Calculated properties

Crystal; Symmetry; Case; Functional; Mean density of states in a window of roughly ±0.4 eV centred on E_F [states/eV per atom]
V₃Te; Pm-3n; Cr_V, 1-in-24 replacement; r²SCAN+rVV10; 0.627
TaNb₁₄Sn; P4/mmm; neutral V_Nb (site 2 of 5), 32 atoms per supercell; DFT (PBEsol); 1.067